Y₂CuAgSn in Amm2, #38 by GGA-PBEsol => formation energy -0.5 eV/atom
ScNaTe₂ in P3̄m1, #164 by r²SCAN => formation energy -1.4 eV/atom
MgTiCuIn in P4mm, #99 by HSE => formation energy -0.1 eV/atom
fergusonite lutetium niobate in C2/c, #15 by LAK (remark: doubtful: it includes the strain energy of another functional's geometry) => formation energy -3.5 eV/atom